crystal, space group, case, method, remark, result
SiGe4C3, I-42m, +4.5% (100) biaxial strain, vdW-DF, -, volume 16.3 Å³ per atom
intermetallic RuPt6Ni, P4/mmm, lattice fixed to that of RuIr6Ni, HSE06, -, calculated band gap 0.00 eV
5H-BaCrO3, P-3m1, -, OFR2, not the ground state; doubtful: it includes the strain energy of another functional's geometry, formation energy -2.50 eV per atom
yttrium bismuth selenide Y2BiSe, Fd-3m, -, PET-OMat-S (machine-learned potential), -, formation energy -1.31 eV per atom